- Mo2Ga2C (P63/mmc), Al substituting for Mo, 8.33% Al: r2SCAN meta-GGA unit-cell edge length a 3.045 Å, unit-cell parameter c 17.95 Å, avg. dopant–NN distance (3 neighbors) 2.125 Å, per-atom volume change ΔV/V0 -0.024 %
- Ge4IrPd2 (P-1, no. 2): r2SCAN meta-GGA unit-cell edge length a 3.312 Å, lattice parameter b 6.355 Å, unit-cell parameter c 6.379 Å, crystal density 9.864 g cm⁻³, average nearest-neighbor distance ⟨dNN⟩ 2.505 Å, Ir–neighbour distance averaged over the 6 closest atoms 2.499 Å